Calculated properties

C on O's site next to C on O's site in monoclinic HfO2 (P21/c) was studied in hybrid DFT (HSE06) (remark: C_O–C_O(+8) may not be converged; the host may rearrange around C_O–C_O(+8); the host may rearrange around C_O(+6); C_O(+6) may not be converged; a level of C_O–C_O may be missing), where its complex binding energy (Fermi level at the host's own trapped hole's level, energy cost of separating the pair) equals -10.15 eV.

F on O's site next to Ge on Y's site in cubic Y2O3 (Ia-3) was studied in hybrid DFT (HSE06) (remark: some electrons of F_O–Ge_Y(-4) may be the host's own; the host may rearrange around F_O–Ge_Y(-4); some electrons of Ge_Y(-3) may be the host's own), where its complex binding energy (E_F at the CBM, energy cost of separating the pair) equals 0.87 eV.

A pair made of a substitutional F impurity at the O site and a substitutional N impurity at the O site in beta-gallia (C2/m) was studied in hybrid DFT (HSE06), where its complex binding energy (F_O^+1 + N_O^+1 -> (F_O-N_O)^+2, energy cost of separating the pair) equals -0.35 eV, its complex binding energy (F_O^+1 + N_O^0 -> (F_O-N_O)^+1, energy cost of separating the pair) equals 0.06 eV and its complex binding energy (F_O^+1 + N_O^-1 -> (F_O-N_O)^0, energy cost of separating the pair) equals 0.73 eV.

W on Hf's site next to a vacancy of Zr in HfZrO4 (Pc) (an ordered alloy) was studied in hybrid DFT (HSE06) (remark: v_Zr can rearrange into a lower defect; a level of W_Hf–v_Zr may be missing), where its complex binding energy (E_F at midgap, energy cost of separating the pair) equals 1.82 eV.

Within hybrid DFT (HSE06), a pair made of a substitutional Al impurity at the Zn site and a vacancy on the Zn sublattice in InGaZnO4 (IGZO) (P2/m) (an ordered alloy) (remark: the host may rearrange around Al_Zn–v_Zn(+2); a lower state of Al_Zn–v_Zn(+2) may be missing; the host may rearrange around v_Zn(+1); a lower state of v_Zn(+1) may be missing) is found to have a complex binding energy (E_F at the VBM, energy cost of separating the pair) of 0.14 eV.

Within DFT (r2SCAN), Hf on Zr's site next to Y on Zr's site in monoclinic ZrO2 (P21/c) is found to have a complex binding energy (Hf_Zr^0 + Y_Zr^-1 -> (Hf_Zr-Y_Zr)^-1, energy cost of separating the pair) of 0.01 eV.

Within hybrid DFT (HSE06), a pair made of a substitutional C impurity at the S site and a substitutional Nb impurity at the W site in 2H-tungsten disulphide (P63/mmc) is found to have a complex binding energy (E_F at the VBM, energy cost of separating the pair) of -0.23 eV, a complex binding energy (E_F at midgap, energy cost of separating the pair) of -0.45 eV, a complex binding energy (E_F at the CBM, energy cost of separating the pair) of -0.90 eV and a complex binding energy (neutral defects, energy cost of separating the pair) of -0.23 eV.

Within hybrid DFT (HSE06), a pair made of a substitutional F impurity at the O site and a substitutional In impurity at the Zn site in wurtzite zinc(II) oxide (P63mc) is found to have a complex binding energy (F_O^+1 + In_Zn^+1 -> (F_O-In_Zn)^+2, energy cost of separating the pair) of -0.77 eV and a complex binding energy (F_O^+1 + In_Zn^+1 + 2 e⁻ -> (F_O-In_Zn)^0, energy cost of separating the pair) of -0.56 eV.

Within hybrid DFT (HSE06), a pair made of a substitutional Ga impurity at the Al site and a vacancy on the O sublattice in theta-aluminium oxide (remark: Ga_Al–v_O(+2) has rearranged away from the named sites) is found to have a complex binding energy (E_F at the VBM, energy cost of separating the pair) of 0.03 eV.

A pair made of a substitutional Si impurity at the As site and a substitutional Si impurity at the B site in cubic boron arsenide (F-43m) was studied in DFT (r2SCAN), where its complex binding energy (Si_As^-1 + Si_B^+1 -> (Si_As-Si_B)^0, energy cost of separating the pair) equals 0.69 eV.

A pair made of a substitutional Ga impurity at the In site and a vacancy on the In sublattice in bixbyite indium sesquioxide (Ia-3) was studied in hybrid DFT (HSE06) (remark: Ga_In–v_In(+2) can rearrange into a lower defect; the host may rearrange around Ga_In–v_In(+2); v_In(+2) can rearrange into a lower defect; the host may rearrange around v_In(+2)), where its complex binding energy (Fermi level at the host's own trapped hole's level, energy cost of separating the pair) equals 0.28 eV.

Within hybrid DFT (HSE06), a pair made of a substitutional S impurity at the As site and a substitutional Sn impurity at the In site in CuAu-I ordered In0.5Ga0.5As (P-4m2) (an ordered alloy) is found to have a complex binding energy (S_As^+1 + Sn_In^+1 -> (S_As-Sn_In)^+2, energy cost of separating the pair) of -0.57 eV.

Zn on Si's site next to interstitial Fe in diamond cubic Si (Fd-3m) was studied in hybrid DFT (HSE06), where its complex binding energy (E_F at the VBM, energy cost of separating the pair) equals 1.13 eV, its complex binding energy (E_F at midgap, energy cost of separating the pair) equals 1.44 eV, its complex binding energy (E_F at the CBM, energy cost of separating the pair) equals 0.88 eV and its complex binding energy (neutral defects, energy cost of separating the pair) equals 1.86 eV.

Within DFT (r2SCAN), Fe on Ga's site next to In on Ga's site in wurtzite GaN (P63mc) is found to have a complex binding energy (Fe_Ga^0 + In_Ga^0 -> (Fe_Ga-In_Ga)^0, energy cost of separating the pair) of 0.02 eV and a complex binding energy (Fe_Ga^-1 + In_Ga^0 -> (Fe_Ga-In_Ga)^-1, energy cost of separating the pair) of 0.03 eV.

Within hybrid DFT (HSE06), a pair made of a substitutional Ga impurity at the Si site and a Si antisite on the C site in 4H-silicon carbide (P63mc) (remark: Ga_Si–Si_C(+5) can rearrange into a lower defect; Ga_Si–Si_C(+5) may not be converged; Ga_Si–Si_C can rearrange into a lower defect) is found to have a complex binding energy (E_F at the VBM, energy cost of separating the pair) of 1.43 eV.

A pair made of a vacancy on the O sublattice and H at an interstitial site in hexagonal lanthanum(III) oxide (P-3m1) was studied in hybrid DFT (HSE06) (remark: the atom fills the vacancy), where its complex binding energy (V_O^+2 + H_i^-1 -> (V_O-H_i)^+1, energy cost of separating the pair) equals 1.69 eV.

A pair made of a substitutional P impurity at the Te site and a vacancy on the Zn sublattice in cubic zinc telluride was studied in hybrid DFT (HSE06) (remark: P_Te–v_Zn can rearrange into a lower defect), where its complex binding energy (P_Te^-1 + V_Zn^0 -> (P_Te-V_Zn)^-1, energy cost of separating the pair) equals 0.17 eV, its complex binding energy (P_Te^-1 + V_Zn^-1 -> (P_Te-V_Zn)^-2, energy cost of separating the pair) equals -0.19 eV and its complex binding energy (P_Te^-1 + V_Zn^-2 -> (P_Te-V_Zn)^-3, energy cost of separating the pair) equals -1.39 eV.

Within hybrid DFT (HSE06), a pair made of a vacancy on the Se sublattice and a vacancy on the W sublattice in 2H-tungsten diselenide is found to have a complex binding energy (V_Se^0 + V_W^0 -> (V_Se-V_W)^0, energy cost of separating the pair) of 2.21 eV.

Within DFT (r2SCAN), a pair made of a substitutional C impurity at the N site and a vacancy on the Al sublattice in wurtzite aluminum nitride (remark: C_N–v_Al(+2) can rearrange into a lower defect; C_N–v_Al(+2) may not be converged; C_N–v_Al can rearrange into a lower defect; v_Al can rearrange into a lower defect) is found to have a complex binding energy (C_N^+1 + V_Al^+1 -> (C_N-V_Al)^+2, energy cost of separating the pair) of 4.88 eV.

Within DFT (r2SCAN), Te on P's site next to interstitial H in zinc-blende GaP (F-43m) is found to have a complex binding energy (Te_P^+1 + H_i^-1 -> (Te_P-H_i)^0, energy cost of separating the pair) of 0.89 eV.

A vacancy of O next to a vacancy of O in wurtzite BeO (P63mc) was studied in PBE0 (remark: v_O–v_O(+4) may not be converged), where its complex binding energy (V_O^+2 + V_O^+2 -> (V_O-V_O)^+4, energy cost of separating the pair) equals -2.25 eV.

A pair made of a vacancy on the N sublattice and H at an interstitial site in cubic boron nitride was studied in PBE0 (remark: v_N–H_i can rearrange into a lower defect; v_N can rearrange into a lower defect), where its complex binding energy (V_N^+1 + H_i^0 -> (V_N-H_i)^+1, energy cost of separating the pair) equals 4.06 eV and its complex binding energy (V_N^+1 + H_i^-1 -> (V_N-H_i)^0, energy cost of separating the pair) equals 4.64 eV.

A vacancy of O next to a vacancy of Si in HfSiO4 (I41/amd) was studied in hybrid DFT (HSE06) (remark: v_O–v_Si(+2) can rearrange into a lower defect; the host may rearrange around v_O–v_Si(+2); v_O–v_Si can rearrange into a lower defect; v_Si(+2) can rearrange into a lower defect; the host may rearrange around v_Si(+2); v_Si can rearrange into a lower defect), where its complex binding energy (E_F at the VBM, energy cost of separating the pair) equals 2.91 eV.

Within hybrid DFT (HSE06), a pair made of a substitutional O impurity at the N site and H at an interstitial site in β-silicon nitride (remark: the host may rearrange around O_N–H_i(0); the host may rearrange around O_N(0)) is found to have a complex binding energy (neutral defects, energy cost of separating the pair) of 4.07 eV.

Within hybrid DFT (HSE06), F on O's site next to N on O's site in rhombohedral LaAlO3 (R-3c) is found to have a complex binding energy (F_O^+1 + N_O^+4 -> (F_O-N_O)^+5, energy cost of separating the pair) of -0.21 eV, a complex binding energy (F_O^+1 + N_O^+3 -> (F_O-N_O)^+4, energy cost of separating the pair) of -0.41 eV, a complex binding energy (F_O^+1 + N_O^0 -> (F_O-N_O)^+1, energy cost of separating the pair) of 0.13 eV and a complex binding energy (F_O^+1 + N_O^-1 -> (F_O-N_O)^0, energy cost of separating the pair) of 0.20 eV.

A pair made of a substitutional Al impurity at the Si site and F at an interstitial site in quartz (silicon dioxide) (P3221) was studied in DFT (r2SCAN) (remark: Al_Si–F_i can rearrange into a lower defect; F_i(+1) can rearrange into a lower defect; F_i can rearrange into a lower defect), where its complex binding energy (Al_Si^0 + F_i^+1 -> (Al_Si-F_i)^+1, energy cost of separating the pair) equals 0.88 eV.

Within hybrid DFT (HSE06), Bi on Ge's site next to In on Ge's site in diamond-cubic Ge (Fd-3m) is found to have a complex binding energy (E_F at the VBM, energy cost of separating the pair) of 0.41 eV, a complex binding energy (E_F at midgap, energy cost of separating the pair) of 0.41 eV, a complex binding energy (E_F at the CBM, energy cost of separating the pair) of 0.41 eV and a complex binding energy (neutral defects, energy cost of separating the pair) of 1.16 eV.

A pair made of a substitutional Al impurity at the Ge site and a vacancy on the O sublattice in rutile germanium oxide (P42/mnm) was studied in DFT (r2SCAN), where its complex binding energy (Al_Ge^-1 + V_O^+2 -> (Al_Ge-V_O)^+1, energy cost of separating the pair) equals 0.86 eV and its complex binding energy (Al_Ge^-1 + V_O^0 -> (Al_Ge-V_O)^-1, energy cost of separating the pair) equals 0.23 eV.

A pair made of a P antisite on the In site and a substitutional Si impurity at the In site in zincblende indium(III) phosphide (F-43m) was studied in DFT (r2SCAN), where its complex binding energy (P_In^+2 + Si_In^+1 -> (P_In-Si_In)^+3, energy cost of separating the pair) equals -0.67 eV, its complex binding energy (P_In^+1 + Si_In^+1 -> (P_In-Si_In)^+2, energy cost of separating the pair) equals -0.02 eV and its complex binding energy (P_In^0 + Si_In^+1 -> (P_In-Si_In)^+1, energy cost of separating the pair) equals 0.52 eV.

Within hybrid DFT (HSE06), a pair made of a substitutional Be impurity at the Ga site and a substitutional O impurity at the As site in zincblende gallium(III) arsenide (F-43m) (remark: the host may rearrange around Be_Ga–O_As(-2); the host may rearrange around O_As(-1)) is found to have a complex binding energy (E_F at the CBM, energy cost of separating the pair) of 0.19 eV.

A pair made of a substitutional Al impurity at the Mg site and H at an interstitial site in MgO (magnesia) (Fm-3m) was studied in PBE0, where its complex binding energy (Al_Mg^+1 + H_i^+1 -> (Al_Mg-H_i)^+2, energy cost of separating the pair) equals -0.32 eV and its complex binding energy (Al_Mg^+1 + H_i^-1 -> (Al_Mg-H_i)^0, energy cost of separating the pair) equals 0.71 eV.

Within hybrid DFT (HSE06), a pair made of a substitutional F impurity at the S site and a substitutional Re impurity at the Mo site in molybdenite (molybdenum(IV) sulfide) (P63/mmc) (remark: the donor level of Re_Mo is probably too deep) is found to have a complex binding energy (F_S^0 + Re_Mo^+1 -> (F_S-Re_Mo)^+1, energy cost of separating the pair) of 0.06 eV, a complex binding energy (F_S^0 + Re_Mo^0 -> (F_S-Re_Mo)^0, energy cost of separating the pair) of 0.73 eV and a complex binding energy (F_S^-1 + Re_Mo^0 -> (F_S-Re_Mo)^-1, energy cost of separating the pair) of 0.70 eV.